First-principles data

Compound  Case  Theory  Remark  Stable charge state (EF at VBM of orthorhombic Hf₀.₅Zr₀.₅O₂) [e]  Preferred charge state with EF at the bottom of the conduction band of orthorhombic Hf₀.₅Zr₀.₅O₂ [e]
O vacancy with 2 La in place of Hf and Zr beside it near the interface of orthorhombic Hf0.5Zr0.5O2(100) on amorphous Al2O3  0.0 Å from interface 1 on the amorphous Al₂O₃ side  HSE  one site in one model; shallow levels aren't counted  0.00  -2